DFT results

PBE predicts that a nanosheet of TaS2 (on the lattice of TaSe2) has an avg. NN distance r_NN of 2.505 Å, a distance between the outermost atomic planes of 2.961 Å and an average of the 3 shortest interatomic distances from the S site of 2.505 Å.
PBE gives a nanosheet of MoWO6 (-3% biaxial strain in its plane) an avg. NN distance r_NN of 1.787 Å, a distance between the outermost atomic planes of 6.871 Å, a shortest bond length from W to its first coordination sphere of 1.692 Å and a first-shell W bond distance (max.) of 1.907 Å.